DFT results

[transition-state theory on HSE06-D3(BJ)//r²SCAN+rVV10] a-SiO2 with a surface OH coverage of 4.1 per nm², RuO4 adsorbed on a full inhibitor layer of HCOOH (bound by HCOOH + OH* → CHO2* + H2O; 4.1 per nm²), less one molecule per cell,, 1.45 nm² cell, gas at 10 Pa (remark: not checked against measurements; one patch of a glass that a learned potential made; the slab has a lower form; with estimated vibrations): log₁₀ of the equilibrium fractional surface coverage of the undissociated molecule at 250 °C, reactions excluded = -5.4